Calculated properties

NaB3 [P4/mbm] | HSE | formation energy: -0.06 eV/atom